Computed values

Q: What does r²SCAN+rVV10 give for tetrakis(dimethylamido)hafnium adsorbed on a full inhibitor layer of trimethylamine (bound by NMe3 → C3H8N* + ½ H2; 3.2 per nm²) on bare Ru(0001) (1.57 nm² cell)?
A: The d(Hf_mol···H_inh), shortest is 3.41 Å, the height of the precursor's Hf relative to the undisturbed layer's topmost non-H atom is 3.6 Å and the adsorbate net charge from Bader analysis is -0.02 e.

Q: What does r²SCAN+rVV10 give for tetraisopropoxohafnium adsorbed on a full inhibitor layer of butanethiol (bound by BuSH → C4H9S* + ½ H2; 6.1 per nm²), less one molecule per cell, on bare Cu(111) (1.48 nm² cell)?
A: The d(Hf_mol···H_inh), shortest is 3.22 Å, the height of the precursor's Hf relative to the undisturbed layer's topmost non-H atom is 2.7 Å and the adsorbate net charge from Bader analysis is 0.01 e.

Q: What does r²SCAN+rVV10 give for HfCl4 adsorbed on a full inhibitor layer of 3-hexyne (bound by hexyne → C6H9* + ½ H2; 3.3 per nm²), less one molecule per cell, on clean Mo(110) (slab cell with a surface area of 1.54 nm²) (remark: it binds more strongly between the inhibitors)?
A: The d(Hf_mol···H_inh), shortest is 2.85 Å, the height of the precursor's Hf relative to the undisturbed layer's topmost non-H atom is 1.7 Å and the adsorbate net charge from Bader analysis is -0.05 e.